We ran r²SCAN on Rh1 Si3 Th1(101) surface (space group No. 107) (Si-terminated, with Si and Rh beneath) and found that its work function is 4.9 eV.
We ran r²SCAN on Ge1 Mn1 Rh1(110) surface (space group No. 46) (terminated by half a layer of Rh, with Mn beneath) and found that its moment within spheres of topmost atoms (Mn) is 3.88 μB.
We ran RPA+ on r2SCAN's orbitals on vacancy-assisted diffusion of substitutional F on O sites in O2 Zr1 (tetragonal, q = +3) (remark: The guest and the vacancy have formal charges of one sign, so they may repel, and be kept together only by the definition; this method missed its lab check) and found that its migration barrier (within the (0 0 1) plane) is 0.60 eV.
When a P_S center in zinc-blende MgS is calculated with r2SCAN with HSE06 band edges, the unpaired electrons (charge +3) is 0.00, the unpaired electrons (charge +1) is 0.00, the unpaired electrons (charge 0) is 1 and the unpaired electrons (charge -1) is 0.00.
When a Li_Be center in Be2 S3 Zn1 (space group No. 43) (Wyckoff position 8a at (0, 0, 0.5), chemical potentials most favourable to the defect) is calculated with r2SCAN with HSE06 band edges (remark: further charges may be stable), the formation energy with Fermi level in mid gap is -0.26 eV.
We ran HSE on an Al_Si center in O4 Si1 Zr1 (space group No. 141) and found that its transition level above valence band (+1/0) is 0.19 eV, its transition level below conduction band (+1/0) is 6.26 eV, its transition level above valence band (0/-1) is 0.60 eV and its transition level below conduction band (0/-1) is 5.85 eV.
We ran HSE on Bi on Sb's site in orthorhombic BiSbSe3 (space group Pnma) (remark: further charges may be stable) and found that its transition level above valence band (+2/0) is 0.11 eV and its transition level below conduction band (+2/0) is 1.22 eV.
We ran r2SCAN with HSE06 band edges on a N_O center in Au3 O6 Sc1 (space group No. 2) (Wyckoff position 2i (0.32, 0.65, 0.67), chemical potentials set by the decomposition products) and found that its formation energy with Fermi level at valence band top (charge +1) is 3.57 eV, its formation energy with Fermi level at valence band top (charge 0) is 3.87 eV and its formation energy with Fermi level at valence band top (charge -1) is 5.92 eV.